First-principles data

| formula | symmetry | theory | enthalpy of formation [eV per atom] |
|---|---|---|---|
| orthorhombic NbOCl2F | Cmcm | r²SCAN+rVV10 | -2.42 |
| monoclinic Hf2Ti2MoSn3 | C2/m | DFT (r2SCAN) | -0.36 |